Simulation summary

According to PW91, Au4C3 (space group R-3m) has a density of states within about 0.2 eV of the Fermi energy of 0.423 states/eV per atom. According to LDA, zirconium ditelluride (space group P-3m1) (remark: without LO-TO splitting) has a highest optical phonon frequency at Γ of 223 1/cm. At the PBEsol level, BaIrAgIn2 (space group I4mm) (-1% uniaxial deformation along [110]) shows a theoretical energy gap of 0.00 eV. According to WC, ThGeSe (space group I4/mmm) (+2.4% strain along [100], no Poisson relaxation) (remark: doubtful) has a density of states within about 0.2 eV of the Fermi energy of 0.185 states/eV per atom. At the PBE+D3(BJ) level, NbWS4 (space group P-6m2) (+1.5% biaxial strain in the (0001) plane) shows a (0001) out-of-plane strain of -0.329 %. At the PBEsol level, ordered In0.5Al0.5BP2 (space group Amm2) (+2% uniaxial deformation along [001]) shows a lowest zone-center optical phonon frequency (negative if imaginary) of 56.58 1/cm. At the PBEsol level, LiAgS (space group F-43m) shows a lowest zone-center optical phonon frequency (negative if imaginary) of 150.9 1/cm. At the SCAN level, AuGaSn (space group I4mm) (remark: doubtful: it includes the strain energy of another functional's geometry) shows a formation enthalpy of 0.04 eV/atom.